Calculated properties

At the PBEsol level, NiFe (R-3m) shows a unit-cell parameter a of 2.472 angstrom and a c of 12.21 angstrom. According to PET-MAD-S 1.6 (machine-learned potential), In substituting for Si (In(Si)) (next to 4 Si) in ordered Sn0.125Si0.875 (P-43m) (1/28 substitution) has a substitutional energy of 0.58 eV.